## Na2PdPtIn4 (space group No. 38)
r2SCAN results
density of states at the Fermi level: 0.37 per eV per atom

## La5Tl3 (space group No. 140)
r2SCAN results
mean Bader charge on lanthanum atoms: 1.08 e
mean Bader charge on thallium atoms: -1.80 e

## Na2CaZnAs2 (space group No. 26)
r2SCAN results
electric field gradient Vzz at Ca: 1.27 ×10²¹ V/m²
η of the EFG at Ca: 0.26
unsigned quadrupole coupling constant (QCC) of Ca: 1.26 MHz
highest nuclear quadrupole resonance frequency of calcium: 0.267 MHz
electric field gradient Vzz at Zn: -3.09 ×10²¹ V/m²
η of the EFG at Zn: 0.85

## Sr2AgHg (space group No. 38)
r2SCAN results
mean atomic volume: 32.6 A^3/atom